Crystal	Symmetry	Functional	Bulk modulus K [GPa]
InPbClI2	Cmcm	rVV10	23
Ge$_5$S$_3$Sn$_3$Te$_5$	Pm, no. 6	rVV10	28
As$_3$K$_4$PRb$_8$	Imm2, no. 44	MACE-MPA-0 (machine-learned potential)	14
Cu$_4$Se$_2$SiSnTe$_4$	Cm, no. 8	PET-OMAD-S (machine-learned potential)	58
TiNi5	F-43m	EAM (force field)	134
AuBiSr	F$\bar{4}$3m, no. 216	SevenNet-l3i5 (machine-learned potential)	46
SrIn2P2	R-3m	PBEsol	56
Bi4STe4Se	Cm	PET-MAD-S 1.6+D3(BJ) (machine-learned potential)	30
Fe$_2$Pd$_4$SSe$_3$	Cm, no. 8	PET-OMat-S (machine-learned potential)	114
Pt3CuNiAl3	I4mm	PET-OMat-S (machine-learned potential)	148
Ta$_3$W$_8$Zr	P3m1, no. 156	EAM (force field)	231
ScSnSr	P4/nmm, no. 129	PBEsol	41
C$_2$Ti$_2$V	C2/m, no. 12	PET-OMAD-S (machine-learned potential)	192
BaH$_3$N$_3$Sr$_5$	P31m, no. 157	r2SCAN	39
AgZnPO4	I-4	SevenNet-0 (machine-learned potential)	69
Cr3Si-type SiTa$_3$	-	r2SCAN	208